DFT results

## cobalt gold silicide CoAuSi2 (Pmc21), (010) slab, 12.0-Å-thick slab
GGA-PBE results
mean nearest-neighbor separation: 2.342 angstrom
vertical distance between the film's topmost and bottommost nuclei: 10.77 angstrom
min. internuclear distance: 2.249 angstrom

## BaTeO3(001) surface (P21/m), 13.5-Å-thick slab
r²SCAN results
mean nearest-neighbor separation: 2.047 angstrom
vertical distance between the film's topmost and bottommost nuclei: 11.70 angstrom
min. internuclear distance: 1.867 angstrom

## palladium nickel germanide PdNiGe2 (P21/m), (010) slab, 7.0-Å-thick slab
GGA-PBEsol results
mean nearest-neighbor separation: 2.347 angstrom
vertical distance between the film's topmost and bottommost nuclei: 5.167 angstrom
min. internuclear distance: 2.278 angstrom

## Cd2PCl, (11-20) film, about 9 Å thick (on the ordered crystal's own axes), with As for the outermost P
GGA-PBEsol results
mean nearest-neighbor separation: 2.509 angstrom
thickness between the outermost atoms: 7.610 angstrom
dNN between a substituted site and the rest of the film: 2.498 angstrom

## CaCdS2O8(010) surface (Amm2), 3.5-Å-thick slab
GGA-PBEsol results
mean nearest-neighbor separation: 1.629 angstrom
vertical distance between the film's topmost and bottommost nuclei: 2.399 angstrom
min. internuclear distance: 1.475 angstrom

## intermetallic PtNiAl2(100) surface (Pmn21), 6.2-Å-thick slab
GGA-PBE results
mean nearest-neighbor separation: 2.476 angstrom
vertical distance between the film's topmost and bottommost nuclei: 4.117 angstrom
min. internuclear distance: 2.431 angstrom

## NaNO2 (Imm2), (110) surface, 11.9 Å film
r²SCAN results
mean nearest-neighbor separation: 1.548 angstrom
vertical distance between the film's topmost and bottommost nuclei: 9.806 angstrom
min. internuclear distance: 1.257 angstrom

## tungsten nitride WN2 (P63/mmc), (11-20) slab, 7.3-Å-thick slab
GGA-PBE results
mean nearest-neighbor separation: 1.589 angstrom
vertical distance between the film's topmost and bottommost nuclei: 5.813 angstrom
min. internuclear distance: 1.330 angstrom

## Bi, (11-20) film, about 12 Å thick, with Sb for the outermost Bi
GGA-PBE results
mean nearest-neighbor separation: 2.920 angstrom
thickness between the outermost atoms: 8.589 angstrom
dNN between a substituted site and the rest of the film: 3.085 angstrom

## chalcopyrite AgInSe2(110) surface, 4.4-Å-thick slab
GGA-PBE results
mean nearest-neighbor separation: 2.560 angstrom
vertical distance between the film's topmost and bottommost nuclei: 3.186 angstrom
min. internuclear distance: 2.549 angstrom

## MoGeSi (I4mm), (110) surface, 4.6 Å film
GGA-PBEsol results
mean nearest-neighbor separation: 2.517 angstrom
vertical distance between the film's topmost and bottommost nuclei: 2.552 angstrom
min. internuclear distance: 2.468 angstrom

## 3R-NbSe2, two-dimensional crystal, 3-layer-thick film
PBE+D3(BJ) results
mean nearest-neighbor separation: 2.593 angstrom
thickness between the outermost atoms: 15.86 angstrom
average interlayer spacing: 6.241 angstrom

## intermetallic CaMg(100) surface (Cmmm), 5.9-Å-thick slab
GGA-PBE results
mean nearest-neighbor separation: 3.337 angstrom
vertical distance between the film's topmost and bottommost nuclei: 4.313 angstrom
min. internuclear distance: 3.152 angstrom

## Rh, (111) thin film, ≈11 Å thick, Rh → Au substitution at the outermost Rh sites
GGA-PBEsol results
mean nearest-neighbor separation: 2.650 angstrom
thickness between the outermost atoms: 9.140 angstrom
dNN between a substituted site and the rest of the film: 2.885 angstrom

## Hf3TiS8 (P2/m), sheet, 1 layer
r2SCAN+D3(BJ) results
mean nearest-neighbor separation: 2.490 angstrom
thickness between the outermost atoms: 2.921 angstrom
cell parameter a: 3.582 angstrom
lattice parameter b: 12.38 angstrom

## MgSnSTe (R3m), (11-20) surface, 18.3 Å film
LDA results
mean nearest-neighbor separation: 2.656 angstrom
vertical distance between the film's topmost and bottommost nuclei: 17.20 angstrom
min. internuclear distance: 2.454 angstrom

## CdHgSeTe (R3m), (11-20) surface, 4.5 Å film
GGA-PBEsol results
mean nearest-neighbor separation: 2.626 angstrom
vertical distance between the film's topmost and bottommost nuclei: 2.954 angstrom
min. internuclear distance: 2.579 angstrom

## FeB-type TiB(010) surface, 7.6-Å-thick slab
GGA-PBEsol results
mean nearest-neighbor separation: 2.015 angstrom
vertical distance between the film's topmost and bottommost nuclei: 6.160 angstrom
min. internuclear distance: 1.715 angstrom

## tin carbide SnC (P3m1), (11-20) slab, 7.1-Å-thick slab
GGA-PBEsol results
mean nearest-neighbor separation: 1.891 angstrom
vertical distance between the film's topmost and bottommost nuclei: 5.908 angstrom
min. internuclear distance: 1.303 angstrom

## AlB2-type TiB2(11-20) surface (P6/mmm), 7.5-Å-thick slab
GGA-PBEsol results
mean nearest-neighbor separation: 1.920 angstrom
vertical distance between the film's topmost and bottommost nuclei: 6.059 angstrom
min. internuclear distance: 1.694 angstrom

## TiSnS2Se2 (C2/m), sheet, 2 layers
PBE+D3(BJ) results
mean nearest-neighbor separation: 2.515 angstrom
thickness between the outermost atoms: 9.208 angstrom
average interlayer spacing: 5.907 angstrom

## marcasite-type FeSe2(010) surface (Pnnm), 11.6-Å-thick slab
GGA-PBE results
remark: doubtful
mean nearest-neighbor separation: 2.329 angstrom
vertical distance between the film's topmost and bottommost nuclei: 10.29 angstrom
min. internuclear distance: 2.253 angstrom

## ordered NbAs0.5P0.5(010) surface (Pc), 9.6-Å-thick slab
GGA-PBEsol results
mean nearest-neighbor separation: 2.494 angstrom
vertical distance between the film's topmost and bottommost nuclei: 8.705 angstrom
min. internuclear distance: 2.383 angstrom

## GaAl3PAs3(11-20) surface (R3m), 6.0-Å-thick slab
GGA-PBE results
mean nearest-neighbor separation: 2.427 angstrom
vertical distance between the film's topmost and bottommost nuclei: 4.527 angstrom
min. internuclear distance: 2.340 angstrom